| compound | space group | case | theory | remark | E_surf [J m⁻²] |
|---|---|---|---|---|---|
| CoMoN2 | P6_3/mmc | (10-14) surface | r2SCAN meta-GGA | perhaps lowered by a distortion | 2.5 |